Calculated properties

Compound, Symmetry, System, Theory, Remark, Result
m-zirconium dioxide, -, "defect pair of Mg substituting for Zr and C substituting for O, charge +1, spin 1/2, on the O site with 3 Zr at a mean 2.09 Å, about C1 symmetry, nucleus: Zr with 7 O at 2.05 to 2.30 Å, 3.0 Å from the atom with the most spin", r2SCAN on HSE06 geometries, this charge is never the stable one, ⁹¹Zr nuclear quadrupole coupling constant (NQCC) -21.4 MHz; ∫(ρ↑ − ρ↓) dV over the atom's Voronoi cell 0.025 electrons
ordered Hf0.5Zr0.5O2, Pc, "defect pair of H at an interstitial site and Y substituting for Hf, polar orthorhombic phase, Hf and Zr in alternate (001) planes, charge -1, spin 1/2, about C1 symmetry, nucleus: Zr with 7 O at 2.10 to 2.30 Å and 1 H at 2.57 Å, with the most spin", PBEsol on HSE06 geometries, not checked against measurements; this charge is never the stable one, ⁹¹Zr nuclear quadrupole coupling constant (NQCC) 29.0 MHz